First-principles data

Crystal	Symmetry	System	Method	Result
rutile VO₂	-	at 5 GPa	r2SCAN+SOC	DOS within ~0.2 eV of EF 0.438 states/eV per atom; max. atomic spin moment ms 1.107 Bohr magnetons; maximum absolute m_orb over all atomic sites 0.021 Bohr magnetons
MgYAu2Zn2	P-3m1	-	HSE12s	calculated bandgap 0.0 eV